Relaxed structures from a DFT study of interstitial O near the interface of SiO2 on Si(110)

They can include metastable forms and reference structures, such as a clean host or a free molecule. Learned potentials proposed many of the starting structures, and made any amorphous part.

A periodic cell (H6O74Si152, charge -2), relaxed in r2SCAN:
232
Lattice="10.8886 0 0 0 11.5491 0 -0.1241 0.8352 31.0585" pbc="T T T"
Si 1.515 4.146 0.499
Si 1.336 0.434 0.571
Si 7.89 2.176 0.633
Si 7.924 6.1 0.628
Si 2.831 6.12 0.66
Si 1.458 8.02 0.668
Si 2.663 10.018 0.707
Si 2.853 2.219 0.773
Si 6.679 8.085 0.833
Si 8.058 9.986 0.805
Si 6.584 0.238 0.857
Si 6.642 4.154 0.88
Si 9.495 2.219 2.431
Si 0.014 4.148 2.413
Si 9.505 6.079 2.438
Si 10.868 8.006 2.536
Si 0.019 0.332 2.566
Si 9.53 9.959 2.631
Si 4.048 6.096 2.685
Si 3.96 9.947 2.679
Si 5.311 0.307 2.789
Si 4.02 2.267 2.79
Si 5.373 4.17 2.812
Si 5.362 8.052 2.759
Si 8.175 2.241 4.444
Si 1.268 4.164 4.463
Si 8.178 6.087 4.454
Si 1.279 8.004 4.526
Si 1.274 0.318 4.562
Si 6.806 0.315 4.581
Si 2.618 2.244 4.629
Si 6.826 4.166 4.611
Si 2.636 6.084 4.552
Si 6.806 8.01 4.592
Si 2.623 9.936 4.584
Si 8.162 9.935 4.556
Si 9.487 2.231 6.421
Si 10.84 4.162 6.424
Si 9.486 6.087 6.429
Si 5.415 0.311 6.484
Si 10.845 0.309 6.497
Si 4.046 2.24 6.498
Si 5.423 4.16 6.501
Si 4.041 6.075 6.46
Si 5.414 7.999 6.492
Si 10.846 8.005 6.475
Si 4.045 9.928 6.472
Si 9.491 9.931 6.494
Si 1.336 0.301 8.407
Si 6.765 0.302 8.41
Si 2.696 2.23 8.419
Si 8.129 2.228 8.359
Si 1.327 4.151 8.358
Si 6.769 4.153 8.423
Si 2.697 6.073 8.393
Si 8.129 6.079 8.367
Si 1.338 7.999 8.395
Si 6.761 7.998 8.423
Si 2.703 9.925 8.414
Si 8.125 9.923 8.409
Si -0.024 0.292 10.327
Si 5.415 0.295 10.338
Si 4.051 2.222 10.343
Si 9.498 2.217 10.283
Si -0.03 4.148 10.29
Si 5.416 4.147 10.348
Si 4.053 6.071 10.324
Si 9.499 6.075 10.289
Si -0.017 7.995 10.329
Si 9.504 9.915 10.321
Si 5.418 7.995 10.357
Si 4.054 9.917 10.352
Si 8.144 2.211 12.213
Si 1.329 4.147 12.223
Si 2.699 6.068 12.247
Si 8.151 6.07 12.223
Si 6.788 11.826 12.248
Si 2.683 2.214 12.255
Si 6.788 4.143 12.26
Si 1.335 7.992 12.274
Si 6.785 7.997 12.283
Si 2.702 9.914 12.288
Si 8.16 9.91 12.252
Si 1.331 11.83 12.258
Si 9.527 2.203 14.114
Si 9.506 6.069 14.146
Si 4.074 2.194 14.15
Si -0.017 4.133 14.153
Si 5.419 4.124 14.181
Si 4.083 6.076 14.156
Si -0.011 7.985 14.218
Si 5.422 8.001 14.218
Si 4.042 9.911 14.243
Si 9.504 9.899 14.19
Si -0.014 11.825 14.187
Si 5.425 11.831 14.168
Si 8.224 2.207 16.047
Si 1.466 4.11 15.993
Si 8.089 6.052 16.019
Si 2.784 2.17 16.098
Si 6.793 4.099 16.091
Si 2.727 6.07 16.063
Si 8.086 9.907 16.074
Si 1.337 11.851 16.124
Si 6.795 11.861 16.077
Si 1.305 7.97 16.192
Si 6.713 7.989 16.195
Si 2.684 9.898 16.207
Si 9.516 5.932 17.848
Si 0.197 4.189 17.911
Si 4.136 2.179 18.045
Si 9.648 2.326 17.953
Si 4.043 5.983 18.007
Si 10.691 7.955 18.049
Si 9.428 9.954 17.977
Si 5.478 11.795 18.026
Si 5.473 4.109 18.059
Si -0.037 11.813 18.052
Si 5.316 7.931 18.171
Si 4.014 9.971 18.195
O 8.58 2.748 19.137
H 3.229 2.181 19.231
O 8.6 5.5 19.156
O 1.031 4.324 19.343
O 6.458 11.705 19.343
O 6.384 4.131 19.441
O 3.106 5.939 19.353
O 8.555 10.09 19.37
O 0.886 11.592 19.39
O 6.197 7.644 19.545
O 3.161 10.299 19.573
Si 7.974 4.125 19.757
Si 1.929 5.323 20.272
Si 0.295 7.922 20.346
Si 7.445 10.832 20.284
Si 1.788 10.669 20.383
O 1.094 9.263 20.749
O 1.04 6.555 20.816
H 9.858 7.953 20.985
Si 6.205 8.115 21.098
O 6.66 9.671 21.083
O 8.361 4.085 21.292
O 8.094 11.863 21.333
O 2.54 4.536 21.524
O 4.725 8.041 21.746
O 1.951 11.5 21.727
O 7.152 7.157 22.005
O 3.071 2.108 22.381
O 4.979 3.932 22.404
Si 3.379 3.673 22.593
O 6.63 1.955 22.847
Si 8.79 4.538 22.774
O 9.276 6.089 22.836
Si 7.725 0.771 22.851
Si 2.117 0.947 23
O 10.006 3.63 23.284
Si 8.202 7.236 23.269
Si 6.115 3.367 23.433
Si 4.533 8.242 23.355
O 8.504 8.827 23.433
O 0.751 1.636 23.539
O 9.066 1.209 23.592
O 7.406 4.329 23.604
O 3.38 9.285 23.642
O 7.053 11.081 23.597
O 4.148 6.801 24.001
O 5.941 8.777 23.958
Si 10.234 2.209 24.055
O 2.983 4.016 24.131
Si 7.301 9.623 24.216
O 2.825 11.722 24.214
O 0.895 9.86 24.342
Si 2.401 10.166 24.611
O 7.842 6.814 24.81
O 5.392 3.247 24.88
H 0.254 10.485 25.254
Si 3.954 3.781 25.43
Si 3.653 6.682 25.549
O 10.071 2.506 25.641
O 2.055 6.921 25.651
O 7.59 9.8 25.787
O 10.294 7.019 25.891
O 8.961 4.818 26.113
O 4.087 5.235 26.135
Si 8.797 6.422 26.068
O 10.66 11.089 26.059
O 2.852 9.934 26.181
H 6.83 12.195 26.25
O 4.438 7.841 26.346
O 3.363 2.701 26.437
Si 0.812 6.921 26.686
Si 9.371 3.406 26.789
Si 6.805 10.834 26.782
O 5.285 10.327 26.884
Si 4.074 9.288 26.995
O 1.321 1.326 27.273
O 8.008 2.778 27.41
O 8.122 6.997 27.42
Si 0.273 11.654 27.44
O 0.936 5.569 27.544
Si 2.564 2.184 27.748
O 0.922 8.101 27.758
O 10.324 3.605 28.073
O 9.772 12.04 28.24
O 7.42 10.789 28.275
O 1.045 10.597 28.456
O 2.067 3.483 28.577
Si 0.734 4.385 28.614
O 3.856 8.939 28.573
O 9.621 9.408 28.59
O 3.613 1.37 28.693
O 7.217 4.943 28.688
O 5.802 2.791 28.824
Si 7.315 3.341 28.758
Si 7.37 6.536 28.765
Si 0.331 9.19 28.771
O 5.894 7.197 28.866
Si 8.912 10.846 28.888
Si 4.737 8.058 29.606
Si 4.703 2.003 29.701
O 8.167 2.938 30.087
O 0.554 4.963 30.124
O 8.262 6.922 30.083
O 0.542 8.703 30.3
O 0.328 1.571 30.381
O 3.739 7.068 30.423
O 8.799 10.99 30.494
O 5.484 0.887 30.582
O 5.487 9.054 30.639
H 3.487 10.763 30.631
O 3.964 3.018 30.724
H 5.538 5.047 30.823

A periodic cell (H6O74Si152, charge -1, net moment 1 μB), relaxed in r2SCAN:
232
Lattice="10.8886 0 0 0 11.5491 0 -0.1241 0.8352 31.0585" pbc="T T T"
Si 1.513 4.095 0.541
Si 1.499 0.326 0.598
Si 7.929 2.161 0.628
Si 7.962 6.09 0.631
Si 1.429 7.908 0.633
Si 2.854 6.051 0.664
Si 2.72 9.876 0.684
Si 6.624 0.215 0.834
Si 2.907 2.208 0.772
Si 6.677 4.139 0.84
Si 8.064 9.931 0.793
Si 6.683 8.038 0.853
Si 9.503 2.203 2.433
Si 0.027 4.121 2.441
Si 9.519 6.047 2.444
Si 0.015 0.302 2.486
Si -0.004 7.965 2.529
Si 9.539 9.914 2.609
Si 4.059 6.046 2.688
Si 3.985 9.888 2.679
Si 5.341 0.252 2.764
Si 4.051 2.211 2.792
Si 5.397 4.127 2.772
Si 5.375 7.998 2.77
Si 8.179 2.2 4.445
Si 8.185 6.049 4.449
Si 1.29 0.285 4.5
Si 1.284 4.132 4.476
Si 1.293 7.969 4.516
Si 8.179 9.903 4.547
Si 6.813 0.273 4.573
Si 2.633 2.21 4.618
Si 6.83 4.128 4.589
Si 2.65 6.049 4.552
Si 6.822 7.975 4.593
Si 2.633 9.901 4.57
Si 10.85 0.279 6.447
Si 9.492 2.2 6.413
Si 10.844 4.131 6.424
Si 9.49 6.056 6.421
Si 5.42 0.279 6.474
Si 4.053 2.207 6.491
Si 5.428 4.128 6.482
Si 4.052 6.048 6.454
Si 5.421 7.974 6.487
Si 10.851 7.973 6.461
Si 4.05 9.902 6.463
Si 9.501 9.9 6.483
Si 8.129 2.203 8.347
Si 1.338 0.277 8.37
Si 6.767 0.277 8.399
Si 2.696 2.205 8.405
Si 1.33 4.128 8.352
Si 6.77 4.128 8.405
Si 2.7 6.05 8.381
Si 8.127 6.056 8.354
Si 1.339 7.974 8.381
Si 6.763 7.977 8.418
Si 2.701 9.9 8.398
Si 8.127 9.9 8.395
Si 4.048 2.203 10.328
Si 9.496 2.2 10.269
Si -0.035 4.131 10.276
Si 5.411 4.129 10.327
Si 4.052 6.054 10.312
Si 9.494 6.058 10.274
Si -0.022 7.976 10.311
Si 4.049 9.9 10.337
Si 9.502 9.897 10.306
Si -0.029 11.824 10.295
Si 5.41 11.825 10.321
Si 5.413 7.979 10.35
Si 2.672 2.201 12.235
Si 8.134 2.199 12.195
Si 1.322 4.136 12.206
Si 6.78 4.13 12.239
Si 2.691 6.057 12.23
Si 8.14 6.059 12.204
Si 8.152 9.898 12.234
Si 1.321 11.818 12.231
Si 6.781 11.814 12.231
Si 1.327 7.98 12.256
Si 6.776 7.987 12.28
Si 2.692 9.902 12.268
Si 4.062 2.186 14.128
Si 9.513 2.197 14.096
Si -0.032 4.128 14.129
Si 4.073 6.072 14.138
Si 9.492 6.065 14.124
Si 5.411 11.824 14.145
Si 5.404 4.117 14.155
Si -0.024 7.98 14.197
Si 5.41 7.997 14.219
Si 4.028 9.906 14.223
Si 9.49 9.892 14.172
Si -0.031 11.818 14.16
Si 8.201 2.204 16.025
Si 1.451 4.11 15.961
Si 2.708 6.07 16.036
Si 8.063 6.056 15.989
Si 2.764 2.168 16.071
Si 6.774 4.098 16.063
Si 8.068 9.903 16.055
Si 1.314 11.853 16.099
Si 6.779 11.857 16.052
Si 1.291 7.972 16.17
Si 6.691 7.989 16.211
Si 2.664 9.904 16.179
Si 9.493 5.941 17.808
Si 9.621 2.329 17.93
Si 0.162 4.191 17.861
Si 4.115 2.182 18.017
Si 5.444 4.115 18.024
Si 4.016 5.988 17.983
Si 10.675 7.957 18.024
Si 9.412 9.955 17.955
Si -0.061 11.818 18.031
Si 5.466 11.806 18.002
Si 5.264 7.946 18.191
Si 3.991 9.99 18.165
O 8.571 2.769 19.125
O 8.567 5.521 19.113
H 3.207 2.183 19.203
O 0.985 4.328 19.294
O 3.068 5.936 19.321
O 8.531 10.088 19.343
O 6.457 11.732 19.312
O 6.358 4.136 19.402
O 0.86 11.6 19.368
O 3.141 10.325 19.54
O 6.03 7.684 19.634
Si 7.946 4.148 19.72
Si 1.884 5.316 20.227
Si 0.277 7.924 20.323
Si 7.441 10.858 20.257
Si 1.769 10.677 20.356
O 1.086 9.263 20.715
O 1.008 6.548 20.792
H 9.839 7.97 20.958
O 6.648 9.732 21.088
Si 6.071 8.22 21.168
O 8.306 4.137 21.263
O 8.12 11.893 21.29
O 2.484 4.485 21.454
O 1.929 11.502 21.704
O 4.609 8.299 21.849
O 6.991 7.235 22.081
O 4.945 3.978 22.335
O 3.118 2.082 22.383
Si 3.353 3.668 22.525
O 6.63 2.023 22.734
Si 8.72 4.622 22.735
Si 7.718 0.836 22.786
O 9.177 6.179 22.789
Si 2.072 0.973 22.958
O 0.7 1.764 23.331
O 9.944 3.741 23.269
Si 8.106 7.304 23.28
Si 6.081 3.406 23.353
Si 4.43 8.44 23.477
O 8.449 8.888 23.45
O 9.033 1.286 23.574
O 7.345 4.393 23.58
O 7.023 11.17 23.555
Si 10.223 2.298 23.965
O 4.096 6.923 24.006
O 3.358 9.471 23.956
O 2.947 4.059 24.053
O 5.904 8.874 24.055
O 1.043 9.216 24.156
Si 7.259 9.727 24.207
O 2.587 11.765 24.254
O 5.346 3.219 24.793
O 7.827 6.852 24.833
Si 2.08 10.286 24.87
Si 3.925 3.798 25.329
Si 3.627 6.692 25.538
O 0.609 10.979 25.521
O 10.143 2.545 25.575
H -0.079 10.318 25.645
O 2.02 6.82 25.692
O 7.63 9.982 25.764
O 10.276 7.131 25.925
O 9.032 4.871 26.131
O 4.104 5.228 26.063
Si 8.802 6.473 26.07
H 6.619 0.725 26.296
O 3.277 2.713 26.32
O 4.358 7.823 26.416
O 2.795 10.009 26.366
Si 9.465 3.437 26.736
Si 0.799 7.041 26.704
Si 6.743 10.9 26.783
O 5.306 10.241 26.973
Si 4.024 9.279 27.052
O 8.133 2.787 27.416
O 8.117 7.04 27.423
O 1.362 1.371 27.605
O 1.006 8.335 27.643
Si 2.645 2.325 27.736
O 0.805 5.825 27.764
O 10.47 3.594 28.003
O 7.462 10.902 28.241
O 9.85 12.056 28.36
O 2.178 3.684 28.504
O 9.683 9.45 28.478
O 3.725 1.519 28.646
Si 0.773 4.485 28.621
O 3.846 8.9 28.641
O 7.403 4.95 28.741
Si 0.532 12.144 28.735
Si 7.465 3.351 28.775
Si 7.417 6.552 28.78
Si 0.364 9.204 28.814
O 5.937 2.852 28.875
O 5.906 7.125 28.887
O 1.104 10.64 28.938
Si 8.922 10.825 28.871
Si 4.748 7.994 29.619
Si 4.802 2.074 29.703
O 8.309 2.899 30.102
O 8.298 6.998 30.089
O 0.653 1.344 30.183
O 0.522 4.83 30.191
O 0.477 8.514 30.281
O 3.764 6.984 30.436
O 8.847 10.881 30.488
O 5.513 0.899 30.561
H 3.548 10.714 30.611
O 4.019 3.055 30.73
O 5.501 8.989 30.654
H 5.59 5.036 30.773

A periodic cell (H6O74Si152), relaxed in r2SCAN:
232
Lattice="10.8886 0 0 0 11.5491 0 -0.1241 0.8352 31.0585" pbc="T T T"
Si 1.497 0.367 0.642
Si 1.589 4.198 0.627
Si 7.907 2.208 0.686
Si 7.955 6.132 0.662
Si 1.443 7.947 0.703
Si 2.723 9.921 0.726
Si 2.904 2.251 0.802
Si 2.914 6.135 0.751
Si 8.065 9.971 0.824
Si 6.62 0.251 0.865
Si 6.663 4.186 0.883
Si 6.685 8.086 0.883
Si 0.013 0.337 2.517
Si 9.509 2.243 2.461
Si 0.034 4.161 2.467
Si 9.518 6.08 2.467
Si -0.009 7.998 2.569
Si 9.543 9.948 2.633
Si 3.989 9.92 2.715
Si 5.339 0.282 2.789
Si 4.053 2.242 2.818
Si 5.399 4.158 2.816
Si 4.104 6.099 2.753
Si 5.399 8.047 2.81
Si 1.292 0.309 4.526
Si 8.188 2.224 4.471
Si 1.288 4.157 4.499
Si 8.188 6.071 4.472
Si 1.293 7.992 4.547
Si 6.821 0.298 4.59
Si 2.632 2.234 4.638
Si 6.841 4.147 4.62
Si 2.651 6.076 4.58
Si 6.842 8.006 4.624
Si 2.63 9.923 4.596
Si 8.189 9.933 4.571
Si 9.499 2.212 6.435
Si 10.846 4.144 6.443
Si 9.494 6.066 6.44
Si 5.421 0.292 6.484
Si 10.854 0.292 6.47
Si 4.056 2.219 6.506
Si 5.43 4.139 6.503
Si 4.058 6.06 6.475
Si 5.424 7.987 6.503
Si 10.85 7.984 6.483
Si 4.054 9.914 6.478
Si 9.509 9.916 6.503
Si 1.342 0.278 8.387
Si 6.77 0.278 8.402
Si 2.696 2.206 8.415
Si 8.13 2.203 8.362
Si 1.334 4.129 8.365
Si 6.773 4.127 8.421
Si 2.701 6.05 8.394
Si 8.125 6.055 8.366
Si 1.342 7.973 8.394
Si 6.767 7.977 8.429
Si 2.7 9.9 8.405
Si 8.127 9.901 8.405
Si 4.048 2.191 10.331
Si 9.498 2.189 10.281
Si -0.036 4.12 10.283
Si 5.408 4.115 10.335
Si 4.054 6.041 10.318
Si 9.494 6.045 10.282
Si -0.024 7.963 10.316
Si 4.05 9.887 10.334
Si 9.505 9.886 10.31
Si -0.029 11.813 10.306
Si 5.406 11.814 10.313
Si 5.411 7.967 10.352
Si 2.671 2.18 12.234
Si 8.131 2.175 12.201
Si 1.323 4.112 12.209
Si 6.775 4.103 12.244
Si 2.691 6.031 12.229
Si 8.129 6.031 12.203
Si 8.147 9.876 12.227
Si 1.323 11.797 12.239
Si 6.779 11.791 12.211
Si 1.327 7.952 12.254
Si 6.776 7.963 12.274
Si 2.687 9.877 12.257
Si 4.057 2.154 14.126
Si 9.507 2.163 14.103
Si -0.041 4.093 14.124
Si 4.076 6.035 14.131
Si 9.481 6.019 14.116
Si 5.405 11.791 14.112
Si 5.405 4.081 14.162
Si -0.045 7.931 14.176
Si 5.41 7.961 14.207
Si 4.027 9.868 14.199
Si 9.493 9.858 14.155
Si -0.037 11.787 14.163
Si 8.206 2.163 16.043
Si 1.434 4.068 15.959
Si 2.703 6.018 16.019
Si 8.08 6.006 15.999
Si 8.08 9.867 16.034
Si 6.782 11.816 16.002
Si 2.743 2.129 16.058
Si 6.779 4.055 16.072
Si 1.266 7.904 16.137
Si 2.612 9.832 16.11
Si 1.298 11.807 16.109
Si 6.718 7.943 16.178
Si 9.498 5.898 17.835
Si 0.173 4.15 17.881
Si 4.027 5.928 17.949
Si 9.408 9.907 17.945
Si 5.362 11.704 17.853
Si 4.097 2.125 17.99
Si 9.628 2.288 17.958
Si 5.449 4.049 18.028
Si 10.687 7.919 18.021
Si 3.947 9.866 18.045
Si 5.292 7.87 18.122
Si -0.061 11.771 18.062
O 8.573 5.484 19.148
H 3.206 2.098 19.189
O 8.593 2.735 19.168
O 6.282 11.486 19.185
O 1.019 4.29 19.309
O 3.086 5.936 19.298
O 8.478 9.992 19.31
O 6.36 4.083 19.415
O 3.118 10.164 19.447
O 0.866 11.549 19.41
O 6.067 7.597 19.575
Si 7.946 4.109 19.743
Si 7.316 10.735 20.145
Si 1.929 5.292 20.213
Si 0.307 7.882 20.312
Si 1.815 10.591 20.315
O 1.05 6.514 20.807
O 1.084 9.228 20.786
H 9.867 7.907 20.951
Si 6.092 8.099 21.107
O 6.641 9.618 21.093
O 7.839 11.919 21.078
O 8.284 4.111 21.303
O 2.585 4.471 21.43
O 2.17 11.413 21.647
O 4.611 8.155 21.774
O 6.979 7.142 22.093
O 3.326 2.072 22.302
O 5.054 4.035 22.402
Si 3.467 3.675 22.501
Si 7.717 0.83 22.606
Si 2.268 0.965 22.819
Si 8.78 4.584 22.751
O 9.22 6.148 22.819
O 9.238 1.208 22.919
O 6.675 2.027 22.862
O 0.885 1.744 23.13
O 10.052 3.716 23.229
Si 8.112 7.248 23.27
Si 4.464 8.348 23.377
O 8.446 8.839 23.395
Si 6.15 3.431 23.451
O 7.186 11.185 23.522
Si 10.31 2.163 23.602
O 7.455 4.364 23.675
O 3.223 9.291 23.747
O 2.975 3.998 24.021
O 4.156 6.885 24.017
O 5.843 8.982 23.965
Si 7.282 9.721 24.143
O 2.75 11.803 24.195
H 0.387 9.282 24.569
O 0.814 10.14 24.561
Si 2.414 10.302 24.723
O 7.829 6.878 24.844
O 5.369 3.3 24.877
O 9.875 1.868 25.171
Si 3.894 3.807 25.351
Si 3.603 6.734 25.534
O 2.002 7.044 25.593
O 7.62 9.909 25.713
O 10.285 7.207 25.949
O 10.567 2.789 26.063
O 3.954 5.255 26.086
Si 8.794 6.549 26.106
H 6.756 0.712 26.242
O 9.03 4.953 26.2
O 3.248 2.719 26.34
O 2.875 10.06 26.264
O 4.365 7.867 26.387
Si 0.83 7.089 26.706
Si 6.811 10.888 26.74
O 5.329 10.306 26.909
Si 9.475 3.615 26.977
Si 4.084 9.319 27.051
O 8.106 7.119 27.45
O 8.146 2.852 27.489
O 1.377 1.307 27.627
O 0.986 5.788 27.625
O 1.04 8.338 27.698
Si 2.625 2.311 27.762
O 7.497 10.846 28.205
O 10.345 3.881 28.311
O 9.866 12.036 28.377
O 9.707 9.428 28.533
O 2.123 3.639 28.55
O 3.873 8.977 28.626
O 3.725 1.524 28.66
Si 0.838 4.606 28.697
O 7.353 5.011 28.738
Si 7.418 3.412 28.829
Si 7.399 6.612 28.806
Si 0.538 12.135 28.792
O 5.898 2.899 28.874
O 5.891 7.2 28.89
Si 0.382 9.193 28.884
Si 8.934 10.807 28.893
O 1.121 10.632 28.977
Si 4.752 8.071 29.648
Si 4.789 2.1 29.724
O 8.257 2.959 30.149
O 8.284 7.036 30.11
O 0.648 1.357 30.216
O 0.704 5.113 30.217
O 0.509 8.506 30.34
O 3.751 7.083 30.459
O 8.824 10.901 30.498
O 5.53 0.94 30.572
H 3.539 10.754 30.641
O 3.999 3.081 30.738
O 5.514 9.064 30.668
H 5.579 5.072 30.809

A periodic cell (H6O74Si152), relaxed in r2SCAN:
232
Lattice="10.8886 0 0 0 11.5491 0 -0.1241 0.8352 31.0585" pbc="T T T"
Si 1.55 4.103 0.537
Si 7.937 2.177 0.616
Si 7.944 6.083 0.636
Si 1.558 0.339 0.663
Si 2.89 6.052 0.685
Si 1.479 7.906 0.716
Si 2.753 9.88 0.734
Si 6.662 0.208 0.814
Si 2.952 2.219 0.793
Si 8.068 9.899 0.766
Si 6.667 4.135 0.86
Si 6.665 8.029 0.874
Si 9.511 2.211 2.427
Si 0.043 4.122 2.426
Si 9.527 6.045 2.437
Si 0.02 0.309 2.493
Si 0.004 7.963 2.557
Si 9.556 9.912 2.579
Si 4.095 6.038 2.701
Si 4.029 9.893 2.708
Si 5.387 0.255 2.758
Si 4.093 2.214 2.807
Si 5.428 4.127 2.809
Si 5.396 7.992 2.804
Si 1.303 0.286 4.506
Si 8.206 2.201 4.452
Si 1.3 4.129 4.468
Si 8.212 6.047 4.458
Si 1.312 7.969 4.533
Si 8.202 9.905 4.533
Si 6.841 0.276 4.578
Si 2.65 2.208 4.615
Si 6.864 4.127 4.614
Si 2.665 6.046 4.55
Si 6.853 7.974 4.609
Si 2.65 9.905 4.579
Si 9.515 2.199 6.42
Si -0.023 4.128 6.423
Si 9.516 6.054 6.428
Si -0.02 0.278 6.456
Si 5.438 0.279 6.475
Si 4.069 2.206 6.492
Si 5.444 4.127 6.492
Si 4.07 6.047 6.454
Si -0.017 7.973 6.473
Si 5.438 7.973 6.493
Si 4.068 9.902 6.47
Si 9.521 9.9 6.477
Si 8.145 2.201 8.35
Si 1.356 0.275 8.377
Si 6.783 0.276 8.401
Si 2.713 2.203 8.407
Si 1.35 4.126 8.352
Si 6.786 4.126 8.413
Si 2.717 6.049 8.382
Si 8.143 6.054 8.356
Si 1.358 7.973 8.39
Si 6.78 7.975 8.421
Si 2.719 9.899 8.405
Si 8.143 9.899 8.39
Si 4.064 2.2 10.331
Si 9.511 2.197 10.272
Si -0.02 4.128 10.274
Si 5.425 4.125 10.332
Si 4.067 6.051 10.313
Si 9.509 6.055 10.277
Si -0.009 7.974 10.315
Si 4.066 9.898 10.341
Si 9.515 9.895 10.304
Si -0.016 11.821 10.298
Si 5.424 11.823 10.324
Si 5.428 7.976 10.35
Si 2.684 2.197 12.236
Si 8.147 2.195 12.196
Si 1.335 4.132 12.205
Si 6.792 4.126 12.243
Si 2.702 6.053 12.228
Si 8.151 6.054 12.205
Si 8.163 9.896 12.233
Si 1.334 11.815 12.235
Si 6.794 11.811 12.234
Si 1.339 7.977 12.258
Si 6.791 7.983 12.276
Si 2.703 9.9 12.27
Si 4.071 2.181 14.131
Si 9.523 2.191 14.098
Si -0.024 4.122 14.126
Si 4.084 6.067 14.135
Si 9.504 6.059 14.124
Si 5.422 11.82 14.149
Si 5.413 4.112 14.156
Si -0.017 7.976 14.194
Si 5.419 7.993 14.208
Si 4.04 9.903 14.223
Si 9.501 9.89 14.173
Si -0.021 11.814 14.164
Si 8.209 2.198 16.028
Si 1.458 4.103 15.958
Si 2.714 6.063 16.031
Si 8.073 6.05 15.988
Si 2.77 2.161 16.073
Si 6.783 4.093 16.064
Si 8.078 9.903 16.057
Si 1.321 11.845 16.108
Si 6.783 11.853 16.062
Si 1.301 7.967 16.163
Si 6.705 7.986 16.19
Si 2.671 9.898 16.177
Si 9.499 5.937 17.81
Si 9.628 2.325 17.93
Si 0.168 4.188 17.855
Si 4.118 2.179 18.019
Si 5.453 4.109 18.021
Si 4.025 5.982 17.97
Si 10.679 7.959 18.012
Si 9.408 9.956 17.967
Si -0.057 11.815 18.041
Si 5.46 11.798 18.009
Si 5.28 7.936 18.153
Si 3.992 9.975 18.162
O 8.581 2.759 19.133
O 8.585 5.515 19.126
H 3.212 2.185 19.208
O 0.992 4.331 19.293
O 3.084 5.943 19.32
O 6.433 11.714 19.337
O 6.365 4.135 19.404
O 8.522 10.078 19.361
O 0.856 11.601 19.396
O 3.13 10.286 19.547
O 6.09 7.664 19.582
Si 7.952 4.14 19.714
Si 1.894 5.323 20.211
Si 0.277 7.917 20.298
Si 7.422 10.839 20.266
Si 1.763 10.657 20.354
O 1.024 6.554 20.794
O 1.062 9.26 20.756
H 9.839 7.946 20.941
Si 6.087 8.175 21.111
O 6.628 9.702 21.102
O 8.302 4.125 21.266
O 8.086 11.866 21.321
O 2.492 4.493 21.449
O 1.947 11.466 21.727
O 4.595 8.196 21.762
O 6.963 7.195 22.079
O 4.951 3.984 22.348
O 3.112 2.086 22.373
Si 3.358 3.678 22.513
Si 8.736 4.612 22.723
Si 7.702 0.837 22.806
O 6.614 2.023 22.777
O 9.186 6.177 22.784
Si 2.078 0.978 22.937
O 9.976 3.739 23.249
Si 8.089 7.279 23.26
O 0.712 1.71 23.407
Si 6.088 3.425 23.373
Si 4.408 8.327 23.369
O 8.384 8.877 23.422
O 9.035 1.295 23.566
O 7.371 4.39 23.59
O 7.01 11.188 23.611
O 3.161 9.26 23.742
Si 10.219 2.305 23.967
O 2.931 4.043 24.042
O 4.1 6.853 23.991
O 5.783 8.927 23.99
Si 7.189 9.709 24.185
O 2.647 11.754 24.245
O 0.712 10.07 24.491
H 0.26 9.23 24.594
Si 2.303 10.239 24.712
O 5.347 3.284 24.818
O 7.824 6.855 24.821
Si 3.892 3.788 25.331
Si 3.566 6.68 25.515
O 10.148 2.548 25.576
O 1.961 6.947 25.59
O 7.535 9.848 25.755
O 10.266 7.205 25.953
O 9.103 4.906 26.105
O 3.967 5.221 26.09
Si 8.795 6.492 26.069
O 3.274 2.654 26.285
O 2.697 9.952 26.264
O 4.293 7.824 26.382
Si 9.48 3.462 26.736
Si 0.804 7.043 26.713
O 5.135 10.329 26.724
H 6.851 12.113 26.775
Si 6.69 10.666 26.882
Si 3.963 9.278 27.014
O 8.123 2.854 27.386
O 8.067 7.028 27.402
O 1.416 1.254 27.58
Si 2.674 2.254 27.716
O 0.914 5.763 27.663
O 1.058 8.296 27.697
O 9.257 11.459 27.775
O 10.489 3.619 27.996
O 7.171 10.064 28.33
O 2.195 3.609 28.475
O 9.824 0.991 28.569
O 3.763 1.465 28.62
Si 0.829 4.466 28.597
O 3.868 8.985 28.608
O 9.619 9.033 28.602
O 7.306 4.969 28.708
Si 7.451 3.377 28.762
Si 7.361 6.564 28.769
Si 8.673 10.311 28.839
Si 0.535 12.196 28.789
O 5.947 2.815 28.855
O 5.86 7.165 28.856
Si 0.321 9.091 28.88
O 0.831 10.623 28.9
Si 4.724 8.034 29.614
Si 4.82 2.039 29.694
O 8.317 2.98 30.088
O 0.606 4.869 30.149
O 8.244 6.985 30.079
O 0.809 1.382 30.198
O 0.57 8.478 30.344
O 3.702 7.03 30.38
O 8.764 10.757 30.379
O 5.543 0.868 30.544
H 3.525 10.724 30.614
O 4.027 3.019 30.708
O 5.457 8.987 30.692
H 5.563 5.044 30.804
